First-principles data

Within r2SCAN, InGaAl2S6 [#146] is found to have a volumetric mass density of 3.849 g/cm³, an average nearest-neighbor distance ⟨dNN⟩ of 2.405 Å, a unit-cell edge length a of 6.203 Å, a c-axis lattice parameter of 16.74 Å, a mean In–neighbor distance (6 nearest neighbors) of 2.612 Å and a mean Ga–neighbor distance (6 nearest neighbors) of 2.465 Å.

Within r2SCAN, Ti4Rh8NiPd3 [#139] is found to have a volumetric mass density of 10.34 g/cm³, an average nearest-neighbor distance ⟨dNN⟩ of 2.653 Å, a unit-cell edge length a of 7.741 Å, a c-axis lattice parameter of 7.463 Å, a mean Ni–neighbor distance (12 nearest neighbors) of 2.666 Å and a mean Pd–neighbor distance (12 nearest neighbors) of 2.717 Å.

GeCr2VSeS5 [#1] was studied in PBEsol, where its volumetric mass density equals 4.456 g/cm³, its average nearest-neighbor distance ⟨dNN⟩ equals 2.357 Å, its unit-cell edge length a equals 6.068 Å, its length of lattice vector b equals 6.095 Å, its c-axis lattice parameter equals 6.435 Å and its mean Se–neighbor distance (4 nearest neighbors) equals 2.494 Å.

Within r2SCAN, LiMgWPd9 [I4/mmm] is found to have a volumetric mass density of 10.93 g/cm³, an average nearest-neighbor distance ⟨dNN⟩ of 2.715 Å, a unit-cell edge length a of 5.511 Å, a c-axis lattice parameter of 23.47 Å, a mean Mg–neighbor distance (12 nearest neighbors) of 2.778 Å and a mean Li–neighbor distance (12 nearest neighbors) of 2.781 Å.

Within PBEsol, Fe4Co2SiGe [#115] is found to have a volumetric mass density of 8.439 g/cm³, an average nearest-neighbor distance ⟨dNN⟩ of 2.409 Å, a mean Ge–neighbor distance (8 nearest neighbors) of 2.434 Å and a mean Si–neighbor distance (8 nearest neighbors) of 2.400 Å.

Within r2SCAN, Ba4Sr4CuAg3Sb4 [#215] is found to have a volumetric mass density of 5.487 g/cm³, an average nearest-neighbor distance ⟨dNN⟩ of 3.510 Å, a unit-cell edge length a of 8.127 Å, a mean Ag–neighbor distance (8 nearest neighbors) of 3.523 Å and a mean Cu–neighbor distance (8 nearest neighbors) of 3.507 Å.

CaZrAs2O8 [#12] was studied in r2SCAN, where its volumetric mass density equals 3.982 g/cm³, its average nearest-neighbor distance ⟨dNN⟩ equals 1.770 Å, its unit-cell edge length a equals 8.396 Å, its length of lattice vector b equals 5.628 Å, its c-axis lattice parameter equals 7.220 Å and its β (conventional cell) equals 90.28 deg.

Within r2SCAN, Ta4NbPt [#38] is found to have a volumetric mass density of 16.09 g/cm³, an average nearest-neighbor distance ⟨dNN⟩ of 2.793 Å, a unit-cell edge length a of 3.344 Å, a length of lattice vector b of 4.615 Å, a c-axis lattice parameter of 13.53 Å and a mean Nb–neighbor distance (8 nearest neighbors) of 2.825 Å.

LiCu3AgZn4 [#44] was studied in r2SCAN, where its volumetric mass density equals 7.899 g/cm³, its average nearest-neighbor distance ⟨dNN⟩ equals 2.585 Å, its unit-cell edge length a equals 3.735 Å, its length of lattice vector b equals 8.026 Å, its c-axis lattice parameter equals 7.952 Å and its mean Ag–neighbor distance (12 nearest neighbors) equals 2.696 Å.

SnGeSi4N8 [Pm] was studied in r2SCAN, where its volumetric mass density equals 4.252 g/cm³, its average nearest-neighbor distance ⟨dNN⟩ equals 1.757 Å, its unit-cell edge length a equals 7.760 Å, its length of lattice vector b equals 3.013 Å, its c-axis lattice parameter equals 7.905 Å and its β (conventional cell) equals 118.6 deg.

Mo6CoRh [#200] was studied in r2SCAN, where its volumetric mass density equals 10.27 g/cm³, its average nearest-neighbor distance ⟨dNN⟩ equals 2.510 Å, its unit-cell edge length a equals 4.923 Å, its mean Rh–neighbor distance (12 nearest neighbors) equals 2.759 Å and its mean Co–neighbor distance (12 nearest neighbors) equals 2.745 Å.

Within r2SCAN, Zr4CuAu3In4 [#215] is found to have a volumetric mass density of 9.325 g/cm³, an average nearest-neighbor distance ⟨dNN⟩ of 2.735 Å, a unit-cell edge length a of 6.409 Å, a mean Au–neighbor distance (8 nearest neighbors) of 2.795 Å and a mean Cu–neighbor distance (8 nearest neighbors) of 2.719 Å.

Within r2SCAN, Co8CuIrAl10 [#10] is found to have a volumetric mass density of 7.104 g/cm³, an average nearest-neighbor distance ⟨dNN⟩ of 2.436 Å, a unit-cell edge length a of 6.976 Å, a length of lattice vector b of 4.045 Å, a c-axis lattice parameter of 8.596 Å and a β (conventional cell) of 106.1 deg.

Pb2Sb2O4ICl [#38] was studied in HSE06, where its volumetric mass density equals 6.947 g/cm³, its average nearest-neighbor distance ⟨dNN⟩ equals 2.416 Å, its unit-cell edge length a equals 5.480 Å, its length of lattice vector b equals 5.739 Å, its c-axis lattice parameter equals 13.44 Å and its mean I–neighbor distance (20 nearest neighbors) equals 3.781 Å.

Within PBEsol, BeZnSnGeP4 [#82] is found to have a volumetric mass density of 4.094 g/cm³, an average nearest-neighbor distance ⟨dNN⟩ of 2.272 Å, a unit-cell edge length a of 5.385 Å, a c-axis lattice parameter of 10.90 Å, a mean Be–neighbor distance (4 nearest neighbors) of 2.198 Å and a mean Zn–neighbor distance (4 nearest neighbors) of 2.333 Å.

Rb5KMo2Se8 [P-42m] was studied in r2SCAN, where its volumetric mass density equals 3.828 g/cm³, its average nearest-neighbor distance ⟨dNN⟩ equals 2.747 Å, its unit-cell edge length a equals 8.289 Å, its c-axis lattice parameter equals 8.146 Å, its mean K–neighbor distance (4 nearest neighbors) equals 3.298 Å and its mean Rb–neighbor distance (4 nearest neighbors) equals 3.378 Å.

Within r2SCAN, Hf2Zr2SiC2 [#63] is found to have a volumetric mass density of 8.880 g/cm³, an average nearest-neighbor distance ⟨dNN⟩ of 2.352 Å, a unit-cell edge length a of 3.401 Å, a length of lattice vector b of 11.19 Å, a c-axis lattice parameter of 11.63 Å and a mean Zr–neighbor distance (2 nearest neighbors) of 2.304 Å.

Ba4SnSi3Ge4 [#1] was studied in r2SCAN, where its volumetric mass density equals 5.137 g/cm³, its average nearest-neighbor distance ⟨dNN⟩ equals 2.783 Å, its unit-cell edge length a equals 5.430 Å, its length of lattice vector b equals 7.323 Å, its c-axis lattice parameter equals 8.477 Å and its mean Si–neighbor distance (3 nearest neighbors) equals 2.548 Å.

Within r2SCAN, SrCa5HfO8 [#71] is found to have a volumetric mass density of 4.388 g/cm³, an average nearest-neighbor distance ⟨dNN⟩ of 2.259 Å, a unit-cell edge length a of 6.752 Å, a length of lattice vector b of 6.898 Å, a c-axis lattice parameter of 9.660 Å and a mean Sr–neighbor distance (6 nearest neighbors) of 2.480 Å.

Within r2SCAN, Zr6Ni2Li3CuAl6 [P-6] is found to have a volumetric mass density of 5.017 g/cm³, an average nearest-neighbor distance ⟨dNN⟩ of 2.581 Å, a unit-cell edge length a of 6.559 Å, a c-axis lattice parameter of 8.094 Å, a mean Cu–neighbor distance (9 nearest neighbors) of 2.713 Å and a mean Li–neighbor distance (9 nearest neighbors) of 2.761 Å.

Ba4SeSTe2 [#25] was studied in r2SCAN, where its volumetric mass density equals 4.824 g/cm³, its average nearest-neighbor distance ⟨dNN⟩ equals 3.312 Å, its unit-cell edge length a equals 4.774 Å, its length of lattice vector b equals 6.843 Å, its c-axis lattice parameter equals 9.646 Å and its mean Se–neighbor distance (6 nearest neighbors) equals 3.346 Å.

ordered Mn3Si0.75Ge0.25 [#221] was studied in r2SCAN (remark: doubtful: the cells may be in different spin or electronic states, so their differences needn't come from the stated change), where its volumetric mass density equals 7.744 g/cm³, its average nearest-neighbor distance ⟨dNN⟩ equals 2.411 Å, its unit-cell edge length a equals 5.593 Å, its mean Ge–neighbor distance (8 nearest neighbors) equals 2.445 Å and its mean Si–neighbor distance (8 nearest neighbors) equals 2.415 Å.

Within r2SCAN, Rb8Pt2AsP3 [#8] is found to have a volumetric mass density of 3.825 g/cm³, an average nearest-neighbor distance ⟨dNN⟩ of 2.963 Å, a unit-cell edge length a of 18.61 Å, a length of lattice vector b of 5.832 Å, a c-axis lattice parameter of 10.10 Å and a β (conventional cell) of 100.4 deg.

Within HSE06, InAlGa3P3As2 [Cm] is found to have a volumetric mass density of 4.410 g/cm³, an average nearest-neighbor distance ⟨dNN⟩ of 2.397 Å, a unit-cell edge length a of 20.69 Å, a length of lattice vector b of 3.979 Å, a c-axis lattice parameter of 5.646 Å and a β (conventional cell) of 105.8 deg.